{"compound": "InSbSe2Te", "space_group": "R3m, #160", "method": "PBE+D3(BJ)", "remark": "doubtful: the gap is so narrow that the bands may be inverted", "CBM effective mass [mₑ]": 0.20}
{"compound": "Ta2WMo2", "space_group": "Fmmm", "method": "SCAN", "theoretical band gap [eV]": 0.00}
{"compound": "ordered K0.5Li0.5Ta0.5Nb0.5O3", "space_group": "R3, #146", "method": "PBE", "CBM effective mass [mₑ]": 0.88}
{"compound": "Sn4Ge3Si5", "space_group": "Cm, #8", "system": "+1% biaxial strain in the (010) plane", "method": "r2SCAN", "near-Fermi-level density of states (DOS, window half-width ≈ 0.4 eV) [states/eV per atom]": 0.040}
{"compound": "BaO", "space_group": "P4/nmm", "experimental value": "BaO (phase not stated): electron mass 0.86 m_e (500 to 700 K, polaron, Hall mobility)", "method": "vdW-DF-cx", "CBM effective mass [mₑ]": 0.67}
{"compound": "AlSb", "system": "sheet, +1.5% uniaxial strain in its plane, at right angles to a shortest lattice vector, other dimensions held", "method": "PBEsol", "work function Φ [eV]": 4.26}
{"compound": "IrSn2", "space_group": "Fm-3m, #225", "method": "PW91", "near-Fermi-level density of states (DOS, window half-width ≈ 0.2 eV) [states/eV per atom]": 0.466, "avg. Fermi velocity v_F [10⁵ m/s]": 7.198}
{"compound": "TiBi2FeO6", "space_group": "C2/m, #12", "method": "SCAN", "remark": "doubtful: it includes the strain energy of another functional's geometry", "E_f [eV/atom]": -1.74}
{"compound": "SnWS4", "space_group": "P2/m, #10", "method": "rev-vdW-DF2", "Voigt–Reuss–Hill shear modulus [GPa]": 28.09, "Hill Young's modulus E_H [GPa]": 68.51}
{"compound": "ordered YSc0.5Ga0.5N2", "space_group": "R-3m, #166", "method": "PET-OMAD-S (machine-learned potential)", "E_f [eV/atom]": -1.44}
{"compound": "HfRhSi", "space_group": "P-62m, #189", "method": "LAK", "near-Fermi-level density of states (DOS, window half-width ≈ 0.2 eV) [states/eV per atom]": 0.503}
{"compound": "NbWMo6", "space_group": "Pmmm, #47", "system": "+3.6% uniaxial strain along [100]", "method": "MACE-MPA-0 (machine-learned potential)", "E(ε) − E(0) [meV atom⁻¹]": 26.41, "σ_uniaxial (tensile > 0) [GPa]": 14.18}